Calculated properties

| Compound | Space group | Functional | Thin-film extinction coefficient (k) at λ = 248 nm | n (film, λ = 248 nm) |
|---|---|---|---|---|
| MgRu3B4 | No. 176 | r²SCAN, with independent particles | 2.50 | 2.17 |
| Li2YAg2Te4 | No. 164 | r²SCAN+D4, with independent particles | 2.02 | 2.92 |
| MgZr4N6 | No. 12 | r²SCAN with the gap of HSE06, with independent particles | 1.43 | 2.74 |
| Bi2Th2O6Se | No. 58 | r²SCAN with the gap of HSE06, with independent particles | 1.73 | 2.66 |
| Li2Ag4Te3 | P3m1 | r²SCAN+D4 with the gap of HSE06, with independent particles | 2.06 | 2.92 |
| In2WO6 | No. 150 | r²SCAN with the gap of HSE06, with independent particles | 0.85 | 3.32 |
| Al3Te5 | No. 51 | r²SCAN with the gap of HSE06, with independent particles | 1.92 | 2.81 |
| Ga4OSe4 | P-3m1 | r²SCAN with the gap of HSE06, with independent particles | 1.32 | 2.97 |